transition-state theory on rev-vdW-DF2//r²SCAN+rVV10 gives tricarbonyl(1,3-cyclohexadiene)ruthenium adsorbed on a full inhibitor layer of bis(dimethylamino)dimethylsilane (bound by SiMe2(NMe2)2 + H* → SiC4H12N* + C2H7N; 0.7 per nm²) on methylated amorphous SiO2 (a model of SiOCH), with 2.8 Si-CH3 and 1.4 OH per nm² (1.45 nm² cell) (remark: not checked against measurements; one patch of a glass that a learned potential made; the slab may have a lower form; with estimated vibrations) a log10 of the rate constant of molecular desorption in s⁻¹ (150 °C) of 12.8.